ScHfN in P3m1; r2SCAN; density 8.36 g/cm³; cohesive energy 6.42 eV/atom; states at Fermi level 0.464 per eV per atom
Li₆TlSn in No. 166; r²SCAN+rVV10; density 4.25 g/cm³; energy above competing phases 12 meV/atom; cohesive energy 2.28 eV/atom; states at Fermi level 0.33 per eV per atom